First-principles data

[r2SCAN+rVV10] NiSi (001)/rhombohedral Ga₂O₃ (011̄2): shortest nearest-neighbor distance across the interface = 1.69 Å, dipole potential step across the interface = 0.11 eV
[r2SCAN meta-GGA] V₃Sb contact to ZnO (0001): specific interfacial energy = -0.80 J/m²
[r2SCAN+rVV10 with HSE06 band edges] Cu₂GeTe₃ (010) deposited on InAs (110) (remark: this method failed a lab check: a barrier's change between two metals on one substrate): electron barrier height = 0.09 eV, hole barrier height = 0.20 eV
[r2SCAN+rVV10 with HSE06 band edges] InS (100) on a Cu₂SiSe₃ (010) substrate: valence band offset (InS relative to Cu₂SiSe₃) = -1.36 eV, conduction band offset (InS relative to Cu₂SiSe₃) = -0.89 eV
[HSE06+SOC] GaAs/Al0.75Ga0.25As0.625P0.375 on GaAs(110): conduction band offset (Al₀.₇₅Ga₀.₂₅As₀.₆₂₅P₀.₃₇₅ relative to GaAs) = 0.111 eV, valence band offset (GaAs relative to Al₀.₇₅Ga₀.₂₅As₀.₆₂₅P₀.₃₇₅) = 0.561 eV, calculated E_g(GaAs) = 1.304 eV, calculated E_g(Al₀.₇₅Ga₀.₂₅As₀.₆₂₅P₀.₃₇₅) = 1.977 eV
[r2SCAN+rVV10 with HSE06 band edges] Ti₅Si₄ (001) deposited on BaHCl (001) (remark: this method failed a lab check: a barrier's change between two metals on one substrate): electron barrier height = 0.99 eV, hole barrier height = 3.44 eV
[r2SCAN+rVV10] F-43m InSb(110) on P-4m2 HgCdTe2(100) [zincblende (110)], fit 2 (remark: not checked against measurements): valence band offset (InSb relative to HgCdTe₂) = 0.38 eV, conduction band offset (InSb relative to HgCdTe₂) = 0.21 eV
[HSE06+SOC] Al₀.₃₁₂₅In₀.₆₈₇₅P/Ge heterojunction, coherently strained to (110)-oriented Ge (remark: this method failed a lab check: barrier for electrons): conduction band offset (Ge relative to Al0.3125In0.6875P) = -0.226 eV
[r2SCAN+rVV10 with HSE06 band edges] Co₂Si (100) deposited on hexagonal CdSe (112̄0) (remark: this method failed a lab check: a barrier's change between two metals on one substrate): electron barrier height = -0.14 eV, hole barrier height = 1.59 eV
[r2SCAN+rVV10] Ni₃Ge (100)/Cu₂ZnSnS₄ (001) (remark: this method failed a lab check: work of separation): W_sep = 3.50 J/m²
[r2SCAN+rVV10] NbSb₂ (101̄)/ScSi (001): W_sep = 1.36 J/m², shortest nearest-neighbor distance across the interface = 2.51 Å, work function of NbSb₂ minus that of ScSi = 1.17 eV
[r2SCAN+rVV10 with HSE06 band edges] AuSn (0001) deposited on K₂SiF₆ (111) (remark: this method failed a lab check: a barrier's change between two metals on one substrate): electron barrier height = 4.37 eV, hole barrier height = 5.83 eV